Computed values

Compound, Space group, System, Functional, Result, observed
Ba5Se4Te(100) surface, Immm, 7.0 Å slab, GGA-PBEsol, electron affinity 2.57 eV, -
BeCd2O3, Cmc2_1, -, SG4, theoretical energy band gap 0.76 eV, -
Ba2ZnAsSb, P2_1/m, -, GGA-PBEsol, theoretical energy band gap 0.21 eV, -
LaAuIn5, P4/mmm, -, r²SCAN, lattice constant a 4.848 Å; lattice parameter c 7.631 Å, -
CdTe, P42/mnm, -, PBE0, theoretical energy band gap 2.35 eV, CdTe (phase not stated): band gap 1.5 eV (unstressed)
Mg9InGa2, P4/mmm, "Ge incorporated on the Ga sublattice, 1 in every 8 substituted", r²SCAN, "lattice constant a 4.382 Å; lattice parameter c 12.99 Å; ⟨dNN⟩ (dopant site, 12-fold coordination) 3.062 Å; atomic volume change ΔΩ/Ω0 -0.129 %", -
In3AlAs2Sb2, C2, -, r²SCAN, theoretical largest spacing between adjacent energy levels near the Fermi level 0.274 eV; theoretical E_LUMO − E_HOMO 0.274 eV, -
Na3LiMn2Br4Cl4, Pm, -, evGW@r2SCAN, theoretical energy band gap 6.64 eV, -
Bi2Sb2S3Te3, -, sheet, r²SCAN, lattice constant a 4.155 Å; cell length b 7.110 Å; thickness d from the bottommost to the topmost atom 7.740 Å, -
InSb2Te4, R-3m, -, r²SCAN, DOS within ~0.2 eV of EF 0.421 states/eV per atom, -
Sc2PtPd, Fm-3m, "(110) surface, 9.2 Å film", MS-PBEl, WF 3.52 eV, -
SrZnOTe, Cmc2_1, -, HISS, theoretical energy band gap 3.19 eV, -